DFT results

[DFT-HSE06] zinc oxide (ZnO), S_{O}-S_{O} complex, charge +1, spin 1/2, about Cs symmetry, nucleus: Zn with 3 O at 1.94 to 1.95 Å and 1 S at 2.28 Å, 2.28 Å from the atom with the most spin, mean of 2 alike (remark: this charge is never the stable one; the isotropic part lacks core polarization): smallest-magnitude principal value of the ⁶⁷Zn hyperfine tensor = -5.72 MHz, intermediate-magnitude principal value of the ⁶⁷Zn hyperfine tensor = -6.04 MHz, ⁶⁷Zn principal hyperfine coupling constant (largest in magnitude) = -7.56 MHz
[DFT-HSE06] monoclinic IGZO (InGaZnO4) (#10), Ga_{Zn}-Li_{Zn} complex, Ga and Zn ordered in rows, charge +1, spin 1/2, about C1 symmetry, nucleus: Zn with 4 O at 1.96 to 2.04 Å, 2.04 Å from the atom with the most spin (remark: the isotropic part lacks core polarization): smallest-magnitude principal value of the ⁶⁷Zn hyperfine tensor = -12.7 MHz, intermediate-magnitude principal value of the ⁶⁷Zn hyperfine tensor = -13.1 MHz, ⁶⁷Zn principal hyperfine coupling constant (largest in magnitude) = -15.0 MHz
[DFT-HSE06] gallium nitride (GaN), Mn_{Ga}-Zn_{Ga} complex, charge +1, spin 1, about Cs symmetry, nucleus: Zn with 4 N at 1.99 to 2.18 Å, part of the defect, 3.24 Å from the atom with the most spin (remark: the isotropic part lacks core polarization): smallest-magnitude principal value of the ⁶⁷Zn hyperfine tensor = 3.69 MHz, intermediate-magnitude principal value of the ⁶⁷Zn hyperfine tensor = 3.84 MHz, ⁶⁷Zn principal hyperfine coupling constant (largest in magnitude) = 4.45 MHz